{"compound": "NiPt5Al2", "space_group": "Pbam, no. 55", "method": "r2SCAN meta-GGA", "theoretical band gap Eg [eV]": 0.00}
{"compound": "Y2PdAuGa4", "space_group": "Amm2, no. 38", "method": "r2SCAN meta-GGA", "theoretical band gap Eg [eV]": 0.00}